DFT results

- (111) surface of platinum with 25% of its fcc hollows occupied by oxygen in a 2×2 superstructure, C atom (in C5H4N; bonded to H and 2 C; 3.7 Å above the adsorbate-free surface's top heavy atom) of reacted pyridine (split into C5H4N (on O and Pt) and H (on Pt)), θ = 0.94 nm⁻²: r2SCAN ΔSCF on r2SCAN+rVV10 geometries (remark: its lab check passed, but had no case like this; other products may be lower) C 1s binding energy (referenced to the Fermi level, calibrated to one measured line) 284.31 eV
- oxygen-transfer redox reaction CoCl2(g) + N2O(g) → CoOCl2(g) + N2(g): transition-state theory with Eckart tunneling on r2SCAN-D4//ωB97X-D3(BJ) (remark: the same calculation in ωB97M-V missed its lab check on rates; a far lower saddle may exist) log10 of the high-pressure-limit rate constant (cm³ molecule⁻¹ s⁻¹) at 100 °C -23.2, log10 of the high-pressure-limit rate constant (cm³ molecule⁻¹ s⁻¹) at 200 °C -20.8, log10 of the high-pressure-limit rate constant (cm³ molecule⁻¹ s⁻¹) at 300 °C -19.1, log10 of the high-pressure-limit rate constant (cm³ molecule⁻¹ s⁻¹) at 400 °C -17.9